When LaIr2Ge2 in I4/mmm (element: Ge) is calculated with r2SCAN, harmonic, the 1D u_rms(Ge) at 298 K (r2SCAN) is 0.069 Å.

When IrMgGe in Pnma (element: Ge) is calculated with r2SCAN, harmonic, the 1D u_rms(Ge) at 298 K (r2SCAN) is 0.079 Å.

We ran r2SCAN, harmonic on Tc4LaGe2 in Cmmm (element: Ge) and found that its 1D u_rms(Ge) at 298 K (r2SCAN) is 0.066 Å.